Simulation summary

ZnO(10-10) (wurtzite), fluorinated, 11.9 F per square nanometre, surface O atom (bonded to 3 Zn, and to Zr of the adsorbate; 1.7 Å below the adsorbate-free surface's top heavy atom) beside reacted ZrCl4 (split into Cl3F2Zr (with F2 from the slab, on O and Zn) and Cl (on Zn)), surface concentration Γ = 0.75 nm⁻² by r2SCAN+rVV10 (remark: the surface is metastable, as it has a lower form; other products may be lower) → minimum O–Zn bond length 1.94 angstrom, d_max(O–Zn) 2.07 angstrom, distance from surface O to the bonded Zr atom of the adsorbate 2.14 angstrom